Calculated properties

At the r²SCAN+D3(BJ) level, Cu2ZnSiS4 (space group Pc) (+2.4% biaxial strain in the (100) plane) shows a strain energy per atom of 8.586 meV per atom and a mean in-plane stress (negative in compression) of 3.184 GPa.

According to WC, ordered Rb₀.₅Cs₀.₅IS₃ (space group Pm) has an electron effective mass m* of 0.67 m0.

According to DFT (r2SCAN), InV₃C₂ (space group P6₃/mmc) has a DOS within ~0.4 eV of EF of 0.607 states/eV per atom.

According to PET-OMAD-S (machine-learned potential), ordered In₀.₂₅Al₀.₇₅As₀.₂₅Sb₀.₇₅ (space group R3m) has a shear modulus (VRH average) of 24.92 GPa, a Young's modulus (Voigt–Reuss–Hill average) of 64.16 GPa, an elastic constant C11 of 86.25 GPa, an elastic constant C12 of 32.22 GPa, an elastic constant C13 of 29.31 GPa and an elastic constant C33 of 98.71 GPa.

According to HISS, InCa₂O₃F (space group P4/nmm) has an electron effective mass m* of 0.42 m0.

At the TM level, PdIrGe (space group P6̄2m) shows an enthalpy of formation of -0.31 eV atom⁻¹.

At the DFT-LDA level, YLaLiC₃O₉F (space group P3m1) shows an average volume per atom of 10.6 Å3/atom.

At the MACE-MPA-0 (machine-learned potential) level, ZnCoRhTa (space group I4̄m2) (at 20 gigapascals) shows an average volume per atom of 13.0 Å3/atom.